Simulation summary

With HISS, we obtain for near-interface N vacancy in Si3N4/Si(111) (a-Si3N4, 2.9 Å from interface 2, 3-Si-bonded site, EF at Si VBM, chemical potential from the N2 molecule) (remark: one site in one model; not checked against measurements) a formation energy of the +1 charge state of 2.54 eV and a formation energy of the 0 charge state of 3.91 eV. With B2GP-PLYP-D3(BJ)//ωB97X-D3(BJ), we obtain for the electron-impact fragmentation of NiO(OH) gas into the cation Ni(OH)⁺ and the atomic anion O⁻ (remark: not checked against measurements) a 0 K thermochemical limit for the reaction of 10.59 eV. With r2SCAN+rVV10, we obtain for an M-phase (P21/c) HfO2 (001) film with 6 layers of metal ions and vacuum on both sides (2×1 cell, bare, doped with 1 Ti for Hf per 53 Å² cell, dopants in the middle layers) (remark: not checked against measurements; the k-mesh can miss a band edge) an ionisation energy (mean of both faces) of 7.40 eV, an electron affinity referenced to the mean vacuum level of the two surfaces of 4.34 eV and a theoretical band gap Eg (counting any surface states) of 3.1 eV. Calculations on the reaction Ru(C6H6)(chd)(g) + 2 H2(g) → Ru(s) + C6H6(g) + 3 C2H4(g) (chd: 1,3-cyclohexadiene) with ωB97M-V with measured sublimation enthalpies (remark: this method missed its lab check) yield a ΔH(298 K) of reaction of -0.72 eV.